First-principles data

With HISS, we obtain for the (11-20) surface of Al5PSb4 [R3m] (8.5 Å film) a computed band gap Eg of 1.64 eV. With GGA-PBEsol, we obtain for a (110) slab of lithium oxide (Li2O) [No. 225] (slab thickness = 11.3 Å) a CBM depth below vacuum of 1.39 eV. Calculations on Pb(Mg) in Mg2Pd3Sn3 [No. 193] (1/8 substitution) with r²SCAN+SOC yield a DOS within ~0.4 eV of EF of 0.335 states/eV per atom. With ωB97X, we obtain for neutral Va(Se) (site 1 of 3) in Ba2HfSe4 [No. 11] (28 atoms per supercell) (remark: doubtful) a computed widest band gap in the vicinity of the Fermi level of 5.394 eV. With r2SCAN meta-GGA, we obtain for B(N) (next to 4 Ti and 2 Zr) in ordered Zr0.25Ti0.75N [No. 139] (1/16 substitution) a cell parameter a of 4.364 Å, a c lattice constant of 8.682 Å, an average nearest-neighbor distance at the 6-coordinate dopant site of 2.169 Å and a ΔV_atom/V_atom of 1.161 %. With r2SCAN meta-GGA, we obtain for a neutral As vacancy (next to 4 Al) in InAl3P2As2 [P3m1] (32-atom cell) a mean outward displacement of first-shell atoms from the defect site of -0.165 Å and a maximum host-atom displacement of 0.453 Å. Calculations on gallium monoxide (GaO) [No. 92] with GGA-PBEsol yield a cell volume per atom of 16.1 Å3/atom. Calculations on Ba12Ni4SiO15 [No. 5] with r²SCAN+rVV10 yield a maximum atom-resolved spin moment of 1.418 μ_B.